First-principles data

revPBE run on Ba3Mg2Hf3Sb10 (No. 38) finished: density of states within about 0.4 eV of the Fermi level = 0.546 states/eV per atom
PBEsol run on ordered Mg0.25Zn0.75O (No. 156) finished: lowest optical phonon at the zone centre (negative if imaginary) = 77.53 cm⁻¹
PBEsol run on CoCrO4, sheet finished: work function = 7.3 eV
MACE-MPA-0 (machine-learned potential) run on Ag6O2ClI (P4/mmm) finished: elastic constant C44 = 7.63 GPa
GFN1-xTB (tight binding) run on diamond-cubic silicon (No. 227), 8 GPa finished: bulk modulus = 129 GPa [experimental value: Si (diamond, Fd-3m) at ambient pressure: bulk modulus = 99 GPa]
LDA run on cubic Ag2O (Pn-3m) (remark: doubtful: the gap is so narrow that the bands may be crossed or inverted) finished: calculated band gap = 0.1 eV [experimental value: band gap = 1.46 eV (p-type)]
PBE run on KSbO2S (No. 99), +2.25% [001]/[110] shear strain finished: energy relative to the unstrained cell = 0.750 meV/atom, shear stress = 0.540 GPa
PBE+U run on RbMnAs3O9 (P-6c2) finished: largest spin moment on one atom = 4.620 μB
PET-OMat-S (machine-learned potential) run on W4Ag (No. 139) finished: shear modulus (Hill average) = 74.93 GPa, Young's modulus (Hill average) = 201.3 GPa, elastic constant C11 = 319.7 GPa, elastic constant C12 = 177.8 GPa, elastic constant C13 = 189.1 GPa, elastic constant C33 = 220.8 GPa
r2SCAN+D3(BJ) run on ordered MoSe1.5Te0.5 (No. 156), P3m1 ordered phase, 24% dissimilar pairs finished: energy relative to the P3m1 order with 6% unlike pairs = 0.001 meV/atom
LDA run on GeSiO4 (Cmmm), +4.5% shear strain between [010] and [100] finished: energy relative to the unstrained cell = 4.404 meV/atom, shear stress = 3.765 GPa
PBE run on LuScTa2O8 (No. 3), (001) in-plane biaxial strain of +1.6%, no out-of-plane cell relaxation finished: mean distance to the nearest neighbour = 1.988 Å, shortest distance from O to its first shell of neighbours = 1.912 Å, longest distance from O to its first shell of neighbours = 2.314 Å
PBEsol run on AgCu2Sn (Amm2), +1.5% biaxial strain in the (100) plane, other dimensions held finished: mean distance to the nearest neighbour = 2.693 Å, shortest distance from Cu to its first shell of neighbours = 2.607 Å, longest distance from Cu to its first shell of neighbours = 3.137 Å
r2SCAN run on Zr3PtS8 (No. 166) finished: calculated smallest direct gap = 0.946 eV
PBE run on Cr3TiN (No. 166) finished: formation energy = -0.3 eV per atom
LDA run on In3Se2S (No. 8), (100) biaxial strain, ε = +2% (remark: doubtful: the gap is so narrow that the bands may be inverted) finished: mean electron effective mass = 0.07 electron masses